Computed values

Yb2FeH6 [Fm-3m] was studied in r2SCAN meta-GGA, where its absorption edge at α = 10 μm⁻¹ equals 4.437 eV, its spectral reflectance at 589 nm equals 14.84 %, its n at 589 nm equals 2.253, its absorption index k at 589 nm equals 0.001, its n at 193 nm equals 1.974 and its absorption index k at 193 nm equals 1.723. ordered Sr<sub>0.25</sub>Ca<sub>0.75</sub>Po [Pm-3m, cubic] (biaxially strained by +1% in the (110) plane) was studied in r2SCAN meta-GGA, where its absorption edge at α = 10 μm⁻¹ equals 2.833 eV, its spectral reflectance at 589 nm equals 24.37 %, its n at 589 nm equals 2.950, its absorption index k at 589 nm equals 0.003, its n at 193 nm equals 1.295 and its absorption index k at 193 nm equals 2.382.